Calculated properties

When Sc₃Rh₂Au (P3̄m1) is calculated with rSCAN, the electronic density of states near the Fermi level (within about 0.4 eV) is 0.592 states/eV per atom.
When SrSe (Fm-3m) (on the lattice of SrS) is calculated with r²SCAN+D3(BJ), the calculated electronic band gap is 2.3 eV. Experiment gives unstrained SrSe (NaCl type, Fm-3m) a band gap of 3.81 eV (single crystal, 2 K, indirect, X conduction band to Γ valence band).